First-principles data

Calculations on LaAc(AsO4)2 [I-4m2] with r2SCAN shifted to the HSE06 gap yield an onset of direct absorption at 1 per μm of 6.21 eV, a calculated onset above band gap of 0.27 eV, an onset of direct absorption at 10 per μm of 7.01 eV, a direct absorption at 589 nm of 0.00 per μm and an efficiency of an ideal solar cell 0.5 μm thick by direct absorption of 0.0 %.